DFT results

We ran r2SCAN+rVV10 on Pd_3 on hydroxylated m-HfO₂(1̄11) (2.3 terminal and 2.3 bridging OH groups per nm²) (lowest flat-lying form) and found that its shortest Pd-Pd distance in the cluster is 2.54 Å, its distance to the nearest surface O atom is 2.17 Å, its net Bader charge of the cluster is 0.11 e, its ms of the cluster (Hirshfeld, net) is 1.8 Bohr magnetons and its E_adh, frozen free-cluster reference (positive = bound) is 3.57 eV.
We ran r2SCAN+rVV10 on a supported Pd_4 cluster on NH₂- and NH-covered β-Si₃N₄(101̄0) (4.5 and 4.5 per nm², respectively) (lowest flat-lying form) (remark: the flat form isn't level) and found that its shortest Pd-Pd distance in the cluster is 2.49 Å, its distance to the nearest surface N atom is 2.17 Å, its net Bader charge of the cluster is -0.28 e, its ms of the cluster (Hirshfeld, net) is 1.9 Bohr magnetons and its E_adh, frozen free-cluster reference (positive = bound) is 3.56 eV.